Simulation summary

When the reaction Hf(NMe2)4 → C8H23HfN4* + H* (by C-H scission; Hf(NMe2)4 = tetrakis(dimethylamido)hafnium) at a full inhibitor layer of butanethiol (bound by BuSH → C4H9S* + ½ H2; 5.7 per nm²), less one molecule per cell, on clean Ru(0001) (1.57 nm² periodic slab model) is calculated with r2SCAN+rVV10 (remark: an unconfirmed saddle), the Bader charge of the reacting Ru atom at the transition state is 0.01 e, the Bader charge of the reacting C atom at the transition state is 0.57 e and the Bader charge of the reacting H atom at the transition state is -0.21 e. We ran r2SCAN+rVV10 on the reaction WF6 → WF5* + F* (with further changes of bonds) on disordered RuO2 on Ru(0001) with an OH density of 3.8 nm⁻² (ruthenium native-oxide model) (1.57 nm² periodic slab model) (remark: one patch of a glass that a learned potential made) and found that its Bader charge of the reacting Ru atom at the transition state is 1.40 e, its Bader charge of the reacting W atom at the transition state is 3.42 e and its Bader charge of the reacting F atom at the transition state is -0.66 e. We ran r2SCAN+rVV10 on the reaction O-H* + Ru(tmm)(CO)3 → O-Ru(CO)3(tmm·H)* (Ru(tmm)(CO)3 = tricarbonyl(trimethylenemethane)ruthenium) at a full inhibitor layer of (dimethylamino)trimethylsilane (bound by SiMe3(NMe2) + H* → SiC3H9* + C2H7N; 2.7 per nm²), less one molecule per cell, on a-Al2O3 with a surface OH coverage of 7.2 per nm² (1.11 nm² periodic slab model) (remark: one patch of a glass that a learned potential made; the slab has a lower form) and found that its Bader charge of the reacting Ru atom at the transition state is 0.95 e and its Bader charge of the reacting C atom at the transition state is -0.15 e. We ran r2SCAN+rVV10 on the reaction O-H* + RuO4 → O-RuO3(OH)* at a full inhibitor layer of 2,2,6,6-tetramethyl-3,5-heptanedione (enol) (bound by Hthd + OH* → C11H19O2* + H2O; 1.4 per nm²), less one molecule per cell, on a-SiO2 with a surface OH coverage of 4.1 per nm² (1.45 nm² periodic slab model) (remark: one patch of a glass that a learned potential made; the slab has a lower form) and found that its Bader charge of the reacting Ru atom at the transition state is 2.45 e. We ran r2SCAN+rVV10 on the reaction Ru(EtCp)* + H2 → RuH* + EtCpH on amorphous Ta2O5 with 4.7 OH per nm², carrying the product of O-H* + Ru(EtCp)2 → O-Ru(EtCp)* + EtCpH (1.27 nm² cell) (remark: one patch of a glass that a learned potential made; the saddle covers only part of the step; the slab has a lower form) and found that its Bader charge of the reacting Ru atom at the transition state is 0.78 e.